| Formula | Symmetry | Case | Functional | Result |
|---|---|---|---|---|
| TaNbO5 | Pmn2_1 | - | DFT (PBEsol) | orientationally averaged effective hole mass (harmonic average) 2.170 m0 |
| CdSn2ZnO4 | Pmm2 | - | PBE+D3(BJ) | density of electronic states g(E) within roughly 0.2 eV on either side of the Fermi level 0.109 states/eV per atom |
| Mg4OsN4 | P-43m | - | DFT (PBEsol) | density 5.100 g/cm³; mean nearest-neighbour (NN) spacing 2.071 Å; unit cell dimension a 4.818 Å; average distance from the Os site to its 4 nearest neighbors 2.040 Å |
| CaCuO2 | P4/mmm | -3% biaxial strain in the (100) plane | DFT (PBEsol) | density of electronic states g(E) within roughly 0.2 eV on either side of the Fermi level 0.177 states/eV per atom; Fermi-surface average of v_F 6.604 10⁵ m/s; strain-induced change in total energy 17.96 meV/atom; average in-plane stress (tensile positive) -8.553 GPa |
| LiPF6 | R-3 | +1% biaxial strain in the (0001) plane | DFT (PBE) | lowest zone-centre optic mode frequency (negative when imaginary) 52.37 1/cm; average high-frequency dielectric constant 1.845; static refractive index n(0) averaged over directions 1.358; double refraction (n_e − n_o) 0.001 |
| ordered Si0.5Ge0.3Sn0.2 | R3m | +1.5% biaxial strain in the (0001) plane | r2SCAN+rVV10 | density of electronic states g(E) within roughly 0.2 eV on either side of the Fermi level 0.032 states/eV per atom |
| ordered In0.5Al0.5N | R3m | at 1.5 GPa | DFT (PBEsol) | mean atomic volume 12.8 A^3/atom |
| TmHoMnB2 | Pnma | - | DFT (PBE) | mean atomic volume 16.9 A^3/atom |
| TaNb | P4/nmm | - | DFT (r2SCAN) | density of electronic states g(E) within roughly 0.2 eV on either side of the Fermi level 1.395 states/eV per atom |
| BiPS3 | - | free-standing 2D crystal | DFT (PBEsol) | VBM depth below vacuum 5.75 eV |
| WSnTe4 | P3m1 | - | rev-vdW-DF2 | density 7.892 g/cm³; mean nearest-neighbour (NN) spacing 2.883 Å; unit cell dimension a 3.755 Å; cell length c 14.01 Å; average distance from the Te site to its 3 nearest neighbors 2.884 Å |
| Ni3Sn2Bi2 | C2/m | -1% biaxial strain in the (010) plane | DFT (PBEsol) | unit cell dimension a 12.28 Å; unit cell dimension b 4.128 Å; cell length c 5.398 Å; density 10.53 g/cm³; mean nearest-neighbour (NN) spacing 2.622 Å; distance from bismuth to the closest atom in its first coordination shell 2.578 Å |